According to r2SCAN+SOC, a neutral Zr vacancy (next to 6 Bi, 1 Hf and 3 Zr) in HfZr3Bi4 [Pmmn] (32-atom cell) has a density of states within about 0.4 eV of the Fermi level of 0.595 states/eV per atom.